First-principles data

zinc-blende GaAs (F-43m), As on Ga's site next to a vacancy of Ga, charge -2, spin 1/2, about Cs symmetry, nucleus: Ga with 4 As at 2.45 to 2.46 Å, 10.23 Å from the atom with the most spin, mean of 2 alike
functional: hybrid DFT (HSE06)
remark: the isotropic part lacks core polarization
⁶⁹Ga principal hyperfine coupling constant (smallest in magnitude): 47.9 MHz
⁶⁹Ga principal hyperfine coupling constant (second largest in magnitude): 48.2 MHz
largest-magnitude principal value of the ⁶⁹Ga hyperfine tensor: 52.0 MHz

β-Ga2O3, S substitutional on O, charge +1, spin 1/2, on the O site with 3 Ga at a mean 1.91 Å, about C1 symmetry, nucleus: Ga with 4 O at 1.82 to 1.87 Å, 2.98 Å from the atom with the most spin
functional: hybrid DFT (HSE06)
remark: this charge is never the stable one; the isotropic part lacks core polarization
⁶⁹Ga principal hyperfine coupling constant (smallest in magnitude): -33.0 MHz
⁶⁹Ga principal hyperfine coupling constant (second largest in magnitude): -33.7 MHz
largest-magnitude principal value of the ⁶⁹Ga hyperfine tensor: -36.0 MHz

wurtzite GaN (No. 186), complex formed by a Sc substitutional on Ga and a Cd substitutional on Ga, charge 0, spin 1/2, about Cs symmetry, nucleus: Ga with 4 N at 1.89 to 1.96 Å, 3.92 Å from the atom with the most spin, mean of 2 alike
functional: hybrid DFT (HSE06)
remark: the isotropic part lacks core polarization
⁶⁹Ga principal hyperfine coupling constant (smallest in magnitude): -10.7 MHz
⁶⁹Ga principal hyperfine coupling constant (second largest in magnitude): -11.0 MHz
largest-magnitude principal value of the ⁶⁹Ga hyperfine tensor: -11.5 MHz

rock salt MgO, complex formed by an interstitial H atom and a Ga substitutional on Mg, charge -1, spin 1/2, about C3v symmetry, nucleus: Ga with 1 H at 1.61 Å, part of the defect and with the most spin
functional: hybrid DFT (HSE06)
remark: this charge is never the stable one; the isotropic part lacks core polarization
⁶⁹Ga principal hyperfine coupling constant (smallest in magnitude): 7462 MHz
⁶⁹Ga principal hyperfine coupling constant (second largest in magnitude): 7462 MHz
largest-magnitude principal value of the ⁶⁹Ga hyperfine tensor: 7516 MHz

4H-SiC, complex formed by a Ga substitutional on Si and a Ga substitutional on Si, 4H polytype, charge -1, spin 1/2, on the hexagonal site of Si and the hexagonal site of Si, about Cs symmetry, nucleus: Ga with 4 C at 1.98 to 2.03 Å, part of the defect, 2.01 Å from the atom with the most spin, mean of 2 alike
functional: hybrid DFT (HSE06)
remark: the isotropic part lacks core polarization
⁶⁹Ga principal hyperfine coupling constant (smallest in magnitude): -71.5 MHz
⁶⁹Ga principal hyperfine coupling constant (second largest in magnitude): -145 MHz
largest-magnitude principal value of the ⁶⁹Ga hyperfine tensor: -148 MHz

ordered Hf0.5Zr0.5O2 (No. 7), complex formed by a N substitutional on O and a Ga substitutional on Hf, polar orthorhombic phase, Hf and Zr in alternate (001) planes, charge -1, spin 1/2, on the O site with 2 Hf and 1 Zr at a mean 2.11 Å, about C1 symmetry, nucleus: Ga with 1 N at 1.95 Å and 5 O at 2.00 to 2.15 Å, part of the defect, 1.95 Å from the atom with the most spin
functional: hybrid DFT (HSE06)
remark: this charge is never the stable one; the isotropic part lacks core polarization
⁶⁹Ga principal hyperfine coupling constant (smallest in magnitude): -165 MHz
⁶⁹Ga principal hyperfine coupling constant (second largest in magnitude): -172 MHz
largest-magnitude principal value of the ⁶⁹Ga hyperfine tensor: -174 MHz